H diffusion along the Σ11 (113)[1-10] symmetric tilt grain boundary in fcc Ir was studied in RPBE (remark: the same calculation in r2SCAN missed its lab check), where its migration barrier of the interstitial H (along [1-10]) equals 0.15 eV and its migration barrier of the interstitial H (along [33-2]) equals 0.54 eV.